DFT results

the product-side complex on the gas-phase ligand-exchange pathway from MoOF4 + AlH3 to MoH(O)F3 + AlH2F (singlet) was studied in ωB97X-V, where its Mo–Al distance for the extra bond between the two reactants equals 3.01 Å, its Mayer bond order of the additional Mo–Al bond between the two reactants equals 0.21, its Mo–H distance for the extra bond between the two reactants equals 1.75 Å, its Mayer bond order of the additional Mo–H bond between the two reactants equals 0.70, its F–Al distance for the extra bond between the two reactants equals 1.72 Å and its Mayer bond order of the additional F–Al bond between the two reactants equals 0.81.